When NbRu2Cu (P4/mmm) is calculated with GGA-PBEsol, the softest optical mode frequency at q = 0 (negative if unstable) is 158.6 1/cm.